Computed values

HSE run on hexagonal La2O3 (space group P-3m1), C on La's site, charge +3, spin 1, about C1 symmetry, nucleus: La with 7 O at 2.35 to 2.77 Å, 2.77 Å from the atom with the most spin (remark: a lower, rearranged state exists; not fully relaxed; the isotropic part lacks core polarization) finished: smallest-magnitude principal value of the ¹³⁹La hyperfine tensor = -8.77 MHz, intermediate-magnitude principal value of the ¹³⁹La hyperfine tensor = -10.6 MHz, largest-magnitude principal value of the HFC tensor A(¹³⁹La) = -11.7 MHz